| compound | space group | system | method | result |
|---|---|---|---|---|
| Sb2Br5Cl | P1 | (110) surface | r2SCAN+rVV10 | surface energy σ 0.11 J/m² |
| Pu2C3-type Th2C3 | - | - | r2SCAN | incompressibility 151 GPa |